Calculated properties

Formula; Space group; System; Functional; Result
ZnBeGe₂N₄; I4̄; -; r2SCAN+rVV10; net magnetic moment 0.00 μB per atom
Rb₃TaS₄; I4̄3m; -; HSEsol; volume 31.9 Å³ per atom
TiTaMoB₆; P6̄m2; -; DFT-r2SCAN; "density 8.20 g/cm³; energy above competing phases 66 meV/atom; cohesive energy 6.87 eV/atom; states at Fermi level 0.37 per eV per atom"
KLiZnSe₂; I4̄m2; -; G₀W₀@r2SCAN; "least direct gap by G0W0 from r2SCAN 3.60 eV; excess of the least direct gap over the band gap by G0W0 from r2SCAN 0.05 eV"
BaLa₂Th₂O₈; R3̄m; -; DFT-HSE06; calculated band gap 4.57 eV
Hg₃CdSb₄; Pc; -; DFT-r2SCAN; formation energy 0.00 eV per atom
CsPO3; Pbcm; -; r2SCAN+rVV10; "density 3.47 g/cm³; cohesive energy 5.04 eV/atom"
BiPtS; C2/c; -; r2SCAN+rVV10; "density 10.00 g/cm³; energy above competing phases 243 meV/atom; cohesive energy 4.08 eV/atom"
Na₂LiBe₃As₃; R3m; -; DFT-HSE06; calculated least direct gap 1.80 eV
TaCBr; R3̄m; treated as non-magnetic; r2SCAN+rVV10; volume 17.9 Å³ per atom
Na₃MoCl₆; P6₃/mcm; -; r2SCAN+rVV10; "density 2.36 g/cm³; energy above competing phases 18 meV/atom; cohesive energy 3.50 eV/atom"
Ca₂Rh₅B₂; Pbam; -; DFT-PBE; volume 15.8 Å³ per atom
KNiIO₆; P312; -; DFT-r2SCAN; volume 14.3 Å³ per atom
D4 AgSbTe₂; -; -; r2SCAN+rVV10; "shear modulus 22 GPa; Young's modulus 59 GPa"
Cu₂BeSiSe₄; I4̄2m; -; DFT-r2SCAN; volume 19.7 Å³ per atom
NiMnTc₂O₆; R3; -; r2SCAN+U; calculated least direct gap 1.82 eV
NaNiO₂; I4̄2d; -; r2SCAN+U; formation energy -1.19 eV per atom
Pt₂RhTe₄; R3̄m; -; r2SCAN+rVV10; formation energy -0.40 eV per atom
FeIrSi; Pnma; -; DFT-r2SCAN; "largest atomic moment 3.03 μB; magnetisation 0.86 T; size of the spin polarisation at Fermi level 24 %"
Cs2RbCuO2; P42/mnm; -; r2SCAN+rVV10; net magnetic moment 0.00 μB per atom
ThNi2Be2; I4/mmm; -; DFT-r2SCAN; formation energy -0.31 eV per atom
MgMn₂Sb₂; P3̄m1; -; DFT-r2SCAN; largest atomic moment 4.20 μB
WRuB; Pmma; -; DFT-r2SCAN; volume 11.6 Å³ per atom
AgCuV2Se4; I-4; -; r2SCAN+rVV10; "lead of parallel spins with both orders on one structure 37.3 meV per magnetic atom; change of the lead of parallel spins for each 1% more volume -0.63 meV per magnetic atom; excess volume of parallel spins over the opposed order -0.16 %; size of the moments with parallel spins over that in the opposed order 1.04"